Computed values

Q: What does hybrid DFT (HSE06) give for NbRe2Se2Te4 (space group P3m1)?
A: The calculated VBM–CBM gap is 0.00 eV.

Task: estimate the DFT (PBEsol) result for lead manganese tungsten oxide (PbMnWO6) (space group P312) (constrained to the BaMnWO6 lattice).
Answer: elastic stiffness c44 22.37 GPa, maximum local spin moment 2.712 μB, isotropic Poisson ratio (VRH) 0.297, longitudinal wave speed cL in a polycrystal 4.240 km s⁻¹, transverse wave speed cT in a polycrystalline solid 2.277 km s⁻¹ and elastic Debye temperature θD 312.5 K

Q: What does hybrid DFT (HSE06) give for palladium cobalt nickel antimonide (Pd2CoNiSb8) (space group P-1) ((001) plane strained biaxially by +0.75%)?
A: The calculated VBM–CBM gap is 0.00 eV.

Task: estimate the r²SCAN+D3(BJ) result for molybdenum niobium vanadium selenide (Mo2NbVSe8) (space group Pmm2).
Answer: a-axis lattice constant 3.345 angstrom, lattice parameter b 12.79 angstrom, unit-cell parameter c 5.824 angstrom, density 6.449 g/cm³ and average nearest-neighbor distance 2.521 angstrom

Task: estimate the hybrid DFT (HSE06) result for NbGeW2Si2 (space group Amm2).
Answer: electronic density of states near the Fermi level (within about 0.2 eV) 0.494 states/eV per atom

Task: estimate the DFT (PBEsol) result for hafnium zirconium nitride (Hf5Zr3N8) (space group P2/m) ((001) plane strained biaxially by -1.5%).
Answer: electronic density of states near the Fermi level (within about 0.4 eV) 0.279 states/eV per atom, strain energy per atom 8.382 meV atom⁻¹ and average in-plane stress (σxx + σyy)/2 (tensile > 0) -7.707 GPa

Task: estimate the hybrid DFT (HSE06) result for TaPd2Cu (space group I4/mmm) (remark: without LO-TO splitting).
Answer: maximum zone-center phonon frequency (no LO-TO splitting) 223 1/cm

Task: estimate the PBEsol+D3 result for C10H8N2S2 (space group P2_1/c) (at p = 2 GPa).
Answer: calculated VBM–CBM gap 2.64 eV